r2SCAN+rVV10//rev-vdW-DF2 run on the reaction SiH2SiH2* → 2 SiH2* on Ni-terminated δ-Ni2Si(100) (axes b < a < c) precovered with 2.9 PF3 per nm², 1.05 nm² cell (remark: not checked against measurements; the layer rearranges into a higher form than its reference, and a lower one may exist) finished: reaction energy with each species adsorbed separately = 0.09 eV
r2SCAN+rVV10//rev-vdW-DF2 run on adsorbed MoO2Br2 + adsorbed Si → adsorbed MoO2Br + adsorbed SiBr on Si-terminated Mo5Si3(110) (remark: this method puts whole depositions too far uphill) finished: reaction energy with each species adsorbed separately = -0.49 eV
optB88-vdW//rev-vdW-DF2 run on the reaction AlH3Cl* + Cu* → AlH2Cl* + CuH* on Al/Cu-terminated θ-CuAl2(101) (remark: this method puts whole depositions too far uphill) finished: reaction energy with each species adsorbed separately = -0.19 eV
RPBE//r2SCAN+rVV10 run on bare Si0.5Ge0.5(100), with buckled dimers (p(2×2)), etch step (*Ge)(*GeBr)(*Si)SiBr → (*Ge)(*Si)SiBr2 + *Ge (Br moving from its neighbour; once the site has reacted with 1 Br2), 1.22 nm² cell (remark: not checked against measurements; one random arrangement of the alloy; other bonds change too) finished: reaction energy (to the product, at the best site found) = 2.38 eV
optB88-vdW//rev-vdW-DF2 run on the reaction hfac* + O* → CF3C(O)CC(CF3)O* + OH* on Rh(100), hfac: hexafluoroacetylacetonate (remark: not checked against measurements) finished: reaction energy with each species adsorbed separately = -0.24 eV
optB88-vdW//rev-vdW-DF2 run on reaction cyclo[CCHCHCHCH]* → CHCHCHCHC* on Si-terminated hexagonal MoSi2(10-11) (remark: not checked against measurements) finished: reaction energy with each species adsorbed separately = -0.26 eV
rev-vdW-DF2 run on the reaction N2H4* → NH2NH* + H* on Ru(10-15) precovered with 2.4 Me-amd per nm², 1.69 nm² cell, Me-amd: N,N'-dimethylacetamidinate (remark: not checked against measurements) finished: reaction energy with each species adsorbed separately = -0.32 eV
r2SCAN+rVV10//rev-vdW-DF2 run on the reaction Al(C2H5)* → Al* + C2H5* on Al/Ru-terminated RuAl(110) (remark: this method puts whole depositions too far uphill; the slab's lower magnetic state isn't used) finished: reaction energy with each species adsorbed separately = 0.06 eV
rev-vdW-DF2//r2SCAN+rVV10 run on Si(111) with one Br on each top Si atom, etch step (*Si)3SiBr + Br(g) → (*Si)2SiBr2 + *Si• (Br• breaking the Si-Si back bond), 1.15 nm² cell (remark: not checked against measurements; the product isn't quite the equation's; without the halogen atom's spin-orbit coupling) finished: lowest reaction energy found among the sites, separated reactants to product = 1.33 eV
r2SCAN+rVV10 run on LaAlO3 glass, reaction Al-O + HCl → Al-Cl + H-O of one molecule with one Al-O bond, at one 1.74 Å bond picked for a low transition state, with the attacked Al bonded to 4 O, and the leaving O to 2 Al and 1 La at angles of 114° and 139° to the bond (remark: this method missed its lab check on reaction energies; a learned potential made the glass; other bonds change too; the search is unsure in glasses with a metal; the molecule falls apart with no barrier; the attacked bond doesn't fully break) finished: overall reaction energy from the free gas molecule and guest-free glass to the product (negative if downhill) = -0.80 eV
rev-vdW-DF2//r2SCAN+rVV10 run on SiO2(0001) (α-quartz) with a surface hydroxyl density of 9.7 nm⁻² in the form of geminal silanols, etch step (*O)2SiF(OH) + HF(g) + NH3(g) → (*O)SiF2(OH) + *OH + NH3(g) (HF breaking the Si-O back bond, with NH3 as the proton's relay), 1.44 nm² cell (remark: not checked against measurements) finished: ΔEr from isolated reactants to desorbed products = -0.25 eV, ΔE from separated reactants to adsorbed products, prior to desorption = -0.27 eV, desorption energy of the product molecule = 0.02 eV
r2SCAN+rVV10//rev-vdW-DF2 run on reaction ZrI4* + Al* → ZrI3* + AlI* on Al-terminated D023-ZrAl3(110) (remark: this method puts whole depositions too far uphill) finished: reaction energy with each species adsorbed separately = 0.49 eV
PBE0-D3(BJ) on r2SCAN+rVV10 geometries run on GeSe glass, reaction Ge-Se + CH3OH → Ge-OCH3 + H-Se of one molecule with one Ge-Se bond, at one 2.41 Å bond picked for a low transition state and for a low product, with the attacked Ge bonded to 1 Se and 3 Ge, and the leaving Se to 2 Ge at an angle of 113° to the bond (remark: the same calculation in r2SCAN+rVV10 missed its lab check on reaction energies; a learned potential made the glass; the attacked bond doesn't fully break) finished: overall reaction energy from the free gas molecule and guest-free glass to the product (negative if downhill) = 0.55 eV
RPBE//r2SCAN+rVV10 run on (0001) surface of fluorinated α-Al2O3, 15.3 F atoms/nm², ligand transfer F* + BI3 → I* + BFI2, which hands I to a top Al atom (originally bonded to 3 O and 3 F), 1.37 nm² cell (remark: not checked against measurements; a surface atom is also pulled from its site; the product has a lower form) finished: ΔEr from isolated reactants to desorbed products = 1.38 eV, desorption energy of the product molecule = -0.32 eV
HSE06-D3(BJ)//r2SCAN+rVV10 run on hydroxyl-terminated β-Ga2O3(010), 5.8 terminal OH and 5.8 bridging OH per nm², reaction O-GaEt2* + O3 → O-GaEt(CH2CH2-OOOH)* (oxidant's insertion; following O-H* + GaEt3 → O-GaEt2* + C2H6; the grafted Ga is bonded to one O and one OH of the surface), 1.37 nm² cell (remark: not checked against measurements) finished: energy of the product relative to the separated reactants = -2.18 eV, energy of the product at the best site found, relative to the separated reactants = -2.72 eV
rev-vdW-DF2//r2SCAN+rVV10 run on GaF3(01-12) at its fivefold site, ligand transfer F* + AlCl3 → Cl* + AlFCl2, which hands Cl to a top Ga atom (originally bonded to 5 F), 2.01 nm² cell (remark: not checked against measurements; the ligand ends on another atom) finished: ΔE_rxn from the most strongly bound state found to the separated products = 2.22 eV
r2SCAN+rVV10 run on hydroxylated monoclinic HfO2(-111), with 2.3 terminal OH, 2.3 bridging OH and 2.3 H2O per nm², reaction O-H* + SiCl4 → O-SiCl3* + HCl (first ligand exchange), 1.31 nm² cell (remark: not checked against measurements) finished: reaction energy at the best site found, after byproduct desorption and relative to the separated reactants = -0.84 eV
RPBE//rev-vdW-DF2 run on splitting of CHNC* into co-products CH* and CN* on the (111) face of platinum (remark: not checked against measurements) finished: reaction energy with each species adsorbed separately = -0.33 eV
rev-vdW-DF2//r2SCAN+rVV10 run on 4H-SiC(0001) with every top Si atom capped by one OH, reaction O-H* + WF6 → O-WF5* + HF (first ligand exchange), 0.98 nm² cell (remark: not checked against measurements; on the hexagonally stacked one of this polytype's two terraces) finished: reaction energy after desorption of the gaseous product, relative to the separated reactants = 0.23 eV, energy of the adsorbed products relative to the separated reactants, before desorption = 0.01 eV, desorption energy E_des (gaseous product) = 0.22 eV
RPBE//rev-vdW-DF2 run on elimination of one N(CH3)2 ligand from surface-bound Al(N(CH3)2)2(ethylcyclopentadienyl), leaving Al(N(CH3)2)(ethylcyclopentadienyl)* and N(CH3)2* on the Al-terminated (100) face of NiAl (remark: this method puts whole depositions too far uphill; an adsorbate's ring lies on the surface, and has nearly left its metal) finished: reaction energy with each species adsorbed separately = -0.32 eV
RPBE//rev-vdW-DF2 run on dissociation of adsorbed SiCl3OH into adsorbed SiCl2OH and Cl on the O-covered, Si-terminated Mo3Si(110) surface (11.8 O nm⁻²), 1.35 nm² cell (remark: not checked against measurements; the surface itself rearranges; it may split as it lands; the layer rearranges into a lower form than its reference; the layer has a lower arrangement that the search missed) finished: reaction energy with each species adsorbed separately = 0.28 eV
r2SCAN+rVV10//rev-vdW-DF2 run on reaction SiCl* → Cl* + Si* on Si-terminated tetragonal WSi2(112) precovered with 14.5 Si per nm², 1.24 nm² cell (remark: not checked against measurements; the surface itself rearranges; the layer rearranges into a lower form than its reference; the search may have missed a lower arrangement of the layer) finished: reaction energy with each species adsorbed separately = -0.19 eV
optB88-vdW//rev-vdW-DF2 run on surface reaction NH3_ads + F_ads → NH2_ads + HF_ads on Al-terminated Ni2Al3(10-11) (remark: not checked against measurements) finished: reaction energy with each species adsorbed separately = 1.26 eV
optB88-vdW//rev-vdW-DF2 run on the reaction HBr* → Br* + H* on Al/Sc-terminated Al3Sc(111) precovered with 8.6 Br per nm², 1.16 nm² cell (remark: not checked against measurements) finished: reaction energy with each species adsorbed separately = -0.50 eV